Calculated properties

1. CdZn2S3 (I-4m2), (100) surface, 5.9 Å film: GGA-PBE ⟨d_NN⟩ 2.355 angstrom, film thickness t from the outermost nuclear positions 4.314 angstrom, shortest interatomic distance 2.297 angstrom
2. Ir3Rh (I4/mmm), (100) surface, 5.7 Å film: GGA-PBEsol ⟨d_NN⟩ 2.631 angstrom, film thickness t from the outermost nuclear positions 3.701 angstrom, shortest interatomic distance 2.616 angstrom
3. BrKO3 (No. 160), (11-20)-oriented surface, slab thickness = 14.8 Å: r²SCAN ⟨d_NN⟩ 1.889 angstrom, film thickness t from the outermost nuclear positions 13.81 angstrom, shortest interatomic distance 1.657 angstrom
4. CdSb (No. 61), (0 1 0)-oriented surface, slab thickness = 8.3 Å: r²SCAN ⟨d_NN⟩ 2.800 angstrom, film thickness t from the outermost nuclear positions 6.010 angstrom, shortest interatomic distance 2.774 angstrom
5. ordered GaSe0.5S0.5 (No. 187): PBE+D3(BJ) ⟨d_NN⟩ 2.417 angstrom, lattice parameter a 3.695 angstrom, mean bond length at the Ga site for 4-fold coordination 2.428 angstrom
6. CaLi2O4Si (No. 121), (1 0 0)-oriented surface, slab thickness = 10.1 Å: r²SCAN ⟨d_NN⟩ 1.789 angstrom, film thickness t from the outermost nuclear positions 9.364 angstrom, shortest interatomic distance 1.612 angstrom
7. Al, (1 1 1)-oriented surface, slab thickness = 11.5 Å: r²SCAN ⟨d_NN⟩ 2.825 angstrom, film thickness t from the outermost nuclear positions 9.341 angstrom, shortest interatomic distance 2.825 angstrom
8. Al5GaN6 (P31m), (10-10) surface, 9.4 Å film: GGA-PBEsol ⟨d_NN⟩ 1.849 angstrom, film thickness t from the outermost nuclear positions 7.918 angstrom, shortest interatomic distance 1.789 angstrom